When a Cl–vacancy defect pair (Cl_C–V_Si) in 4H-silicon carbide (4H polytype, charge 0, spin 1/2, on the hexagonal site of C and the quasi-cubic site of Si, about C1 symmetry, nucleus: Cl with 3 Si at 2.26 to 2.28 Å, part of the defect, 3.02 Å from the atom with the most spin) is calculated with PBEsol on HSE06 geometries (remark: the isotropic part lacks core polarization; in a test radical the isotropic part was over 25% off the all-electron value), the isotropic ³⁵Cl hyperfine coupling a is -5.02 MHz and the axial ³⁵Cl hyperfine coupling b (A∥ = a + 2b) is 0.40 MHz.